DFT results

According to revPBE0, a Ta atom occupying a Hf lattice site (Ta_{Hf}) in HfBa4O6 (space group R-3c, #167) (substitution level 1/4) (remark: doubtful: the cell isn't fully relaxed) has a calculated widest gap near the Fermi level of 4.110 eV, a calculated gap between filled and empty levels of 0.792 eV, a net spin moment of the cell of 1 μB and a largest spin moment on one atom of 0.215 μB.

At the SCAN+rVV10 level, SnGe5Se3Te3 (space group Cm, #8) shows a calculated widest gap near the Fermi level of 0.453 eV and a calculated gap between filled and empty levels of 0.453 eV.

According to HISS, a neutral native Cl interstitial (Cl_{i}) in InSbCl6 (space group P312, #149) (periodic cell with 24 atoms) (remark: doubtful) has a calculated widest gap near the Fermi level of 1.982 eV.

Experimentally, undoped GaSe (hexagonal, P63/mmc) has a band gap of 2.09 eV. According to DD-r²SCANH, a Nb atom occupying a Ga lattice site (Nb_{Ga}) in beta-GaSe (space group P6_3/mmc, #194) (substitution level 1/16) has a calculated widest gap near the Fermi level of 1.669 eV, a calculated gap between filled and empty levels of 1.669 eV, a net spin moment of the cell of 2 μB and a largest spin moment on one atom of 1.374 μB.

Experimentally, Ag2Te3Mo3O16 (C2) has a band gap of 2.85 eV. According to GW (G0W0@r²SCAN), Ag2Te3Mo3O16 (space group C2, #5) has a calculated widest gap near the Fermi level of 3.516 eV and a calculated gap between filled and empty levels of 3.516 eV.

At the MS1 level, Co substituting for Ni in NiC2O4 (space group P21/c) (1 in 4) (remark: not the ground state) shows a calculated widest gap near the Fermi level of 2.094 eV and a calculated gap between filled and empty levels of 2.094 eV.

According to r²SCAN+SOC, a La atom occupying a Ba lattice site (La_{Ba}) in CuBaSi2P3 (space group P2_1/m, #11) (substitution level 1/6) has a calculated widest gap near the Fermi level of 0.460 eV and a calculated gap between filled and empty levels of 0.000 eV.

Measurements on undoped HgTe (F-43m) find a band gap of 0.0 eV (300 K). At the hybrid DFT (HSE06) level, a Mg atom occupying a Hg lattice site (Mg_{Hg}) in cinnabar-type HgTe (substitution level 1/12) shows a calculated widest gap near the Fermi level of 1.260 eV and a calculated gap between filled and empty levels of 1.260 eV.

At the HISS level, In7NP6 (space group Cm, #8) shows a calculated widest gap near the Fermi level of 0.804 eV and a calculated gap between filled and empty levels of 0.804 eV.

Experiment gives BeSe (F-43m) a band gap of 4.2 eV. According to MS1, zinc-blende BeSe (space group F-43m) has a calculated widest gap near the Fermi level of 3.269 eV and a calculated gap between filled and empty levels of 3.269 eV.

According to hybrid DFT (HSE06), Sn2GeSi (space group I-42d) has a calculated widest gap near the Fermi level of 0.593 eV and a calculated gap between filled and empty levels of 0.593 eV.

According to hybrid DFT (HSE06), Ca2CoCuN2 (space group Pmmm) has a calculated widest gap near the Fermi level of 1.304 eV, a calculated gap between filled and empty levels of 1.304 eV and a largest spin moment on one atom of 1.701 μB.